crystal & space group & system & functional & result \\
\hline
Zr2Al2Si2C5 & R-3m & C-site Ge (Ge_C) (4-fold site), substituted fraction x = 1/15 & DFT-HSE06 & density of states within about 0.4 eV of the Fermi level 0.121 states/eV per atom \\
MgV4O10 & P-1 & neutral vanadium vacancy (Vac_V) (4-fold site), 30-site supercell, all Δμ = 0 relative to the elemental phases & DFT-PBEsol & formation energy 8.14 eV \\
Li2Mn3Te4 & Cm & - & DFT-PBEsol & mean distance from Li to its 6 nearest neighbours 3.000 Å \\
La2Y2Ge2O & I4/mmm & (100) surface, 9.1 Å film & DFT-PBEsol & work function 2.87 eV \\